Formula & Symmetry & Case & measured & Method & Remark & Result \\
\hline
In4Sb3As & P-43m, cubic & dilute Ga solute & - & r2SCAN+rVV10 & it replaces In; with a chemical potential of -0.4 eV for the replaced atom & heat of solution ΔH_sol from the pure element -0.34 eV \\
InGaZnO4 & P2/m, monoclinic & Sn–Sn defect pair (Sn_{Ga}–Sn_{In}), atomically ordered alloy & - & hybrid DFT (HSE06) & shallow levels aren't counted & stable charge state for all Fermi levels in the gap 2 e \\
CaSc2O4 & Pnma, orthorhombic & - & density 3.89 g/cm³ & DFT (r2SCAN) & - & energy above the hull (EAH) 0.0 meV per atom; E_coh per atom 6.76 eV atom⁻¹; crystallographic density Dx 3.92 g/cm3 \\
CuTi2O2(PO4)2(10-1) surface & P21/c, monoclinic & TiO2 termination above O, from the bulk band edges & - & DFT (r2SCAN) & - & IP 7.1 eV \\
DyCoGa5(001) surface & P4/mmm, tetragonal & DyGa termination above 2 Ga and, on the other side, 2 Ga termination above Co & - & DFT (r2SCAN) & - & mean surface energy γ 1.17 J m-2; mean direction-averaged surface stress (tensile positive) 1.9 N/m \\
Cu2Cd0.25Mn0.75SnS4 & I-42m, tetragonal & random alloy & - & DFT (r2SCAN) & - & average nearest-neighbor distance d(Cd–S) 2.53 Å; average nearest-neighbor distance d(Mn–S) 2.42 Å \\
Rb2Pt3S4 & Fmmm, orthorhombic & Sm on the Pt site, Wyckoff position 8e at (0.25, 0.25, 0) & - & hybrid DFT (HSE06) & 4f levels left out & trap level Et − Ev (+/0) 1.56 eV; trap depth Ec − Et (+/0) 0.81 eV \\
SrGa2O4 & P21/c & Mg on Ga's site, site 4e at 0.3 0.59 0.89, in the growth that favours it most & - & r2SCAN with HSE06 band edges & further charges may be stable & formation energy at the VBM for charge state 0 2.04 eV; formation energy at the VBM for charge state -1 3.52 eV \\
HfNbC2(10-14) surface & R-3m, rhombohedral & HfNbC2 termination above HfNbC2 & - & DFT (r2SCAN) & - & surface energy γ 1.7 J m-2 \\
cubic CaF2 & - & O–F defect pair (O_{F}–F_{i}) & - & hybrid DFT (HSE06) & O_F–F_i(+1) has rearranged away from the named sites; the host may rearrange around O_F(+1) & Eb for O_{F}^+ + F_{i}^0 ⇌ (O_{F}-F_{i})^+ (isolated defects minus complex) 1.59 eV \\
MgCdSe2 & P3m1, trigonal & Se on the Cd site, under the most favorable growth conditions for the defect & - & r2SCAN+rVV10 with HSE06 band edges & further charges may be stable & midgap formation energy 1.75 eV \\
AlSiSe3 & P-31m, trigonal & self-trapped hole & - & r2SCAN+rVV10 & no self-trapped carrier was found & energy gain of the trapped state over the delocalized state 0.00 eV \\
Cu2O & Pn-3m, cubic & Mg–H defect pair (Mg_{Cu}–H_{i}) & - & DFT (r2SCAN) & the host may rearrange around Mg_Cu–H_i(+1); the host may rearrange around Mg_Cu–H_i(0) & trap level Et − Ev (+/0) -0.26 eV \\
half-Heusler ZrRhSb & - & vacant Sb site & - & DD-RSH-CAM & - & trap level Et − Ev (2-/3-) 1.24 eV; trap depth Ec − Et (2-/3-) 0.13 eV \\
InGa2Sb3 & Cc & Sn on In's site, in the growth that favours it most & - & r2SCAN+rVV10 with HSE06 band edges & - & midgap formation energy 0.25 eV \\
zinc blende InAs & - & interstitial As & - & r2SCAN+rVV10 with HSE06 band edges & - & trap level Et − Ev (+/0) 0.42 eV; trap depth Ec − Et (+/0) 0.00 eV \\
Ga4SnO7 & Pmn21, orthorhombic & interstitial Ga, under the most favorable growth conditions for the defect & - & r2SCAN with HSE06 band edges & further charges may be stable & midgap formation energy 1.23 eV \\
delafossite CuScO2 & R-3m & Cl on O's site & - & r2SCAN with HSE06 band edges & further charges may be stable & trap level Et − Ev (+/-) 2.79 eV; trap depth Ec − Et (+/-) 0.81 eV \\
TlDySe2 & R-3m, rhombohedral & Se on the Tl site, under the most favorable growth conditions for the defect & - & r2SCAN+rVV10 with HSE06 band edges & further charges may be stable & midgap formation energy 0.39 eV \\
Tb6CoTe2(001) surface & Pmc21, orthorhombic & Tb termination above Tb and Tb and, on the other side, Tb termination above Tb and Te & - & r2SCAN+rVV10 & - & mean surface energy γ 0.98 J m-2; mean direction-averaged surface stress (tensile positive) 0.7 N/m \\
Ga3AlSb4 & P-43m, cubic & Cr on the Ga site & - & r2SCAN+rVV10 with HSE06 band edges & - & 300 K emission peak width (FWHM) for capture of a CBM electron by the 0 charge state 0.18 eV \\
Ag3AsS4 & Pmn21 & N on S's site, site 2a at 0 0.1 0.61 & - & hybrid DFT (HSE06) & - & trap level Et − Ev (+/0) 0.08 eV; trap depth Ec − Et (+/0) 1.48 eV; trap level Et − Ev (0/-) 0.52 eV; trap depth Ec − Et (0/-) 1.04 eV \\
AlN & F-43m & (110) surface, ending in AlN over AlN, from the bulk band edges & AlN (P63mc): ionisation energy 9.5 eV (air-exposed epitaxial film, unchanged after sputter and anneal, synchrotron ARUPS) & DFT (r2SCAN) & - & IP 6.4 eV \\
ZrMn6Sn6(10-11) surface & P6/mmm, hexagonal & 2 Sn termination above 3 Mn & - & DFT (r2SCAN) & - & work function φ 4.4 eV \\
In3AlN4 & Cm, monoclinic & Sn on the In site, 2a position, fractional coordinates 0.49, 0, 0.49, equilibrated with the crystal's decomposition phases & - & r2SCAN with HSE06 band edges & Its formation energy is below zero at every Fermi level, so either the crystal takes up this defect in bulk, or a competing phase that would limit it isn't listed & midgap formation energy -0.84 eV \\
ZnGaON & Pca21, orthorhombic & Li on the Zn site, atomic chemical potentials pinned by the products of host decomposition & - & r2SCAN with HSE06 band edges & further charges may be stable & formation energy at the VBM for charge state 0 2.28 eV; formation energy at the VBM for charge state -1 3.18 eV \\
CsK2 & P63/mmc & (10-11) surface, ending in Cs over 2 K & - & DFT (r2SCAN) & - & work function φ 2.1 eV \\
Zr2Ni2InSb & I-42d & (101) surface, ending in half a plane of Ni over ZrSb, from the bulk band edges & - & hybrid DFT (HSE06) & - & IP 4.3 eV \\
Rb4CaBr6(10-11) surface & R-3c, rhombohedral & Br termination above half a layer of Rb and Rb, from the bulk band edges & - & hybrid DFT (HSE06) & - & IP 6.5 eV \\
C7H10N2 & P21/c, monoclinic & vacant H site & - & hybrid DFT (HSE06) & further charges may be stable & trap level Et − Ev (0/-) 1.90 eV; trap depth Ec − Et (0/-) 2.40 eV \\
La5Si4(100) surface & P41212, tetragonal & Si termination above LaSi & - & DFT (r2SCAN) & - & tensile surface stress τ averaged over in-plane directions 1.0 N/m \\
monoclinic ZrO2 & P21/c & C on O's site next to Ga on Zr's site & - & PBE0 & - & trap level Et − Ev (3+/2+) 3.52 eV; trap level Et − Ev (2+/+) 3.57 eV; trap level Et − Ev (+/3-) 3.84 eV \\